DFT results

rMGGAC predicts that rutile VO2 [P42/mnm] has a spin polarisation near the Fermi level of 100 % and a largest spin moment on one atom of 1.117 μB.
SevenNet-l3i5 (machine-learned potential) predicts that TiPt2Al4 [R-3m, #166] (remark: without LO-TO splitting) has a top optical phonon of 371 cm-1.
r²SCAN predicts that TiFe2Zn [P4/mmm, #123] (remark: doubtful) has a bulk modulus of 128 GPa.
r²SCAN predicts that Sc4AgNi2Mg [R-3m, #166] has a density of states within about 0.2 eV of the Fermi level of 0.764 states/eV per atom, a shear modulus (Hill average) of 25.67 GPa, a Young's modulus (Hill average) of 70.13 GPa, an elastic constant C11 of 125.5 GPa, an elastic constant C12 of 69.94 GPa and an elastic constant C13 of 69.06 GPa.
GGA-PBEsol predicts that V3N [P-6m2, #187] has a volume of 11.1 Å³/atom.
DSH gives C4H6O4 [P21/c, #14] a theoretical smallest direct gap of 8.575 eV.
r²SCAN predicts that Ba3TaSe6 [C2/m, #12] has a density of 5.498 g/cm³, a mean distance to the nearest neighbour of 2.760 Å, a lattice constant a of 12.93 Å, a lattice constant b of 7.069 Å, a lattice constant c of 8.295 Å and a β of the conventional cell of 121.8 °.
LDA gives Fe5Pt4Mn [P4/mmm, #123] a net moment of 1.84 μB/atom.